Simulation summary

The reaction AlCl* + F* + SiCl4(g) → AlCl2* + SiFCl3(g) at a top Al atom (originally bonded to 2 O and 2 F) on a-Al₂O₃ with an areal fluorine density of 7.2×10¹⁴ cm⁻² (1.11 nm^2 surface supercell) was studied in HSE06-D3(BJ)//r2SCAN+rVV10 (remark: not checked against measurements; a state may be metastable; one patch of a glass that a learned potential made; the surface is metastable, as it has a lower form), where its ΔE_rxn for the ligand-uptake step equals -0.21 eV.